DFT results

compound; symmetry; method; reflectivity for light of wavelength 450 nm [%]; reflectivity for light of wavelength 550 nm [%]; reflectivity for light of wavelength 633 nm [%]; reflectivity for light of wavelength 650 nm [%]
RhPd2Sn2; Cmc21; DFT-r2SCAN; 48; 52; 54; 54
Zr3Pd4P4; Immm; DFT-r2SCAN; 50; 47; 50; 50
ScHf4Ti; C2; DFT-r2SCAN; 55; 58; 53; 53
Ag5Zn; P-62m; DFT-r2SCAN; 89; 92; 92; 92
Sc2HfSe4; Cmmm; DFT-r2SCAN; 28; 19; 10; 10
Sc2Mg2Ag; I4/mmm; DFT-r2SCAN; 41; 55; 62; 62
FePd3Pt4; I4/mmm; DFT-r2SCAN; 68; 70; 73; 73
MnFeZn2; Cmmm; DFT-r2SCAN; 48; 54; 57; 57
Ba2Ag2Au4Al; I4/mmm; DFT-r2SCAN; 52; 54; 57; 58
TiNiPt2; P4/mmm; DFT-r2SCAN; 68; 64; 63; 64
HfRhPtIn; F-43m; DFT-r2SCAN; 42; 35; 31; 34
Ba2NiCuP2; P-6m2; DFT-r2SCAN; 25; 33; 35; 35
Zr5C4N; R-3m; DFT-r2SCAN; 38; 41; 42; 42
Nb2PdAu; P4/mmm; DFT-r2SCAN; 48; 57; 68; 69
La4OsPtBr2; P2/m; r²SCAN+rVV10; 36; 29; 33; 34
LaPdAuSn; P63mc; DFT-r2SCAN; 37; 42; 43; 43
Sc3Rh2Ir; P-3m1; DFT-r2SCAN; 30; 47; 62; 64
ScPd5Ge; P4/mmm; DFT-r2SCAN; 60; 61; 58; 58
NiGeTe; P21/c; DFT-r2SCAN; 59; 60; 57; 57
Pd2Au3Al2; C2/m; DFT-r2SCAN; 46; 58; 72; 73
Zr3IrGa3; Cmcm; DFT-r2SCAN; 43; 51; 54; 55
Y2CuGa5; I4mm; DFT-r2SCAN; 67; 67; 66; 66
ordered Ba0.5Sr0.5Zn2; Immm; DFT-r2SCAN; 53; 67; 68; 69
Ca2IrZn6; P-3m1; DFT-r2SCAN; 60; 64; 65; 65